Compound; Space group; Case; Method; Remark; Result; experimental value
MoBe₁₂; I4/mmm, No. 139; (1 0 1) surface; r²SCAN; on the first side of (101), next to Be and Mo; energy of dissociatively adsorbed H₂ with adjacent fragments, using the r²SCAN functional -1.17 eV; -
TiGaGe; Cmcm, No. 63; -; r²SCAN; -; net magnetization 0.00 μ_B/atom; -
Ti2InN; P63/mmc; (10-11) surface; r²SCAN; -; surface energy per unit area 1.69 J/m2; -
Bi₇Ta₃O₁₈; C2/m, No. 12; -; DD-r2SCANH with spin-orbit coupling; -; calculated bandgap energy 3.66 eV; -
CdZn₄Te₄Se; Imm2, No. 44; -; r2SCAN+rVV10; -; "density 5.69 g cm⁻³; energy above the convex hull of competing phases 13 meV/atom; E_coh per atom 2.65 eV per atom"; -
MgAg12Zn6; R-3; -; r²SCAN; -; net magnetization 0.00 μ_B/atom; -
Pb2BrClF2; P4/nmm; -; r2SCAN+rVV10; -; volume 21.0 A^3/atom; -
TbAu₂Al₂; P4/nmm, No. 129; (1 1 2) surface; RPBE; -; RPBE-calculated oxygen adsorption energy ΔE_O* -2.131 eV; -
ZrSnTe4; P2/m; -; r²SCAN; -; volume 34.0 A^3/atom; -
ScAsTe3; P21/m; -; HSE; -; calculated bandgap energy 0.95 eV; -
YScO₂; R3̄m, No. 166; -; GGA-PBEsol; -; "surface energy for the energetically favored orientation and termination 0.87 J/m2; work function of the most stable termination of the lowest-energy surface 2.51 eV"; -
Ti2Mo3Si3; I4/m; (211) surface; r²SCAN; -; workfunction 4.28 eV; -
Tb₂Pt₉Ge₃; C2/c, No. 15; (1 1 2̄) surface; r²SCAN; -; surface energy per unit area 1.49 J/m2; -
InAl₂P₃; Cc, No. 9; -; TASK; -; calculated TASK lowest direct band gap minus fundamental band gap 0.20 eV; -
ThCu₄Al₈; I4/mmm, No. 139; -; r2SCAN+rVV10; -; volume 15.3 A^3/atom; -
tetragonal TaRu; -; -; r²SCAN; -; "modulus of elasticity in shear 80 GPa; Young's modulus (Y) 218 GPa"; Young's modulus = 250 GPa (L1_0)